Computed values

Formula; Symmetry; Method; Result
Bi3ScTa12O36(1 0 1) slab; Pm; r2SCAN; γ_surf 0.93 J/m²
K2MgSnS4; I-42m; r2SCAN+rVV10; formation energy at a particle size of 5 nm -1.164 eV/atom